Simulation summary

With r2SCAN, we obtain for Hf diffusion along the Σ7 (21-30)[0001] symmetric tilt grain boundary in hcp Ru (remark: this method missed its lab check) a solute segregation energy from the preferred site in bulk ruthenium (negative for binding) of -1.93 eV.